| compound | symmetry | system | theory | remark | net spin moment of the cell [μB] | largest spin moment on one atom [μB] |
|---|---|---|---|---|---|---|
| ZnO | P63mc | Cu substituting for Zn (site 1 of 2), 25% Cu | LDA+U | doubtful | 0.479 | 0.257 |
| AlF3 | Pm-3m | neutral H interstitial, 32-atom cell | DFT (LDA) | - | 1 | 0.858 |